DFT results

compound & space group & system & method & remark & result \\
\hline
beta-Ga$_{2}$O$_{3}$ & C2/m, no. 12 & $\mathrm{Al_{i}}$ defect, 1E20 defects/cc, defect charge +3, free-carrier scattering off & PBEsol (partly with r²SCAN force constants) + T-matrix and Boltzmann transport & the same calculation in r2SCAN missed its lab check on dopants that give free carriers; the defect's scattering is probably a little low; the longest shear waves are probably too slow & mean phonon-defect scattering rate from the force-constant change alone (1 THz) 1.6 ns⁻¹ \\
ZnInGaO4 & R3m & As on Ga's site, ordered model, neutral, 1e20 defects/cm³ & PBEsol (partly with r²SCAN force constants) + T-matrix and Boltzmann transport & the same calculation in r2SCAN missed its lab check; the real, disordered material conducts heat much less well & mean phonon-defect scattering rate from the force-constant change alone (0.5 THz) 0.077 ns⁻¹; mean phonon-defect scattering rate from the force-constant change alone (1 THz) 1.6 ns⁻¹; mean phonon-defect scattering rate from the force-constant change alone (1.5 THz) 16 ns⁻¹ \\